gas-phase reaction e + GaCl2(OCH2CF3) → GaCl(OCH2CF3)⁺ + Cl + 2e with rearrangement of the fragment ion by r2SCAN-D4//ωB97X-D3(BJ) (remark: not checked against measurements) -> Eth (thermochemical, 0 K) 11.78 eV
electron-impact dissociative attachment of BiF5 gas forming BiF4 and F⁻ by PBE0-D3(BJ)//ωB97X-D3(BJ) (remark: not checked against measurements) -> Eth (thermochemical, 0 K) -0.90 eV